First-principles data

| compound | system | theory | remark | E(0/-1) − Ev, orthorhombic HfO2 [eV] | E(-1/-2) − Ev, orthorhombic HfO2 [eV] |
|---|---|---|---|---|---|
| an O vacancy near the interface of orthorhombic HfO2(100) on amorphous SiO2 | 0.3 Å into the orthorhombic HfO2 from interface 1 | hybrid DFT (HSE06) | one site in one model; this method missed its lab check | 5.04 | 5.13 |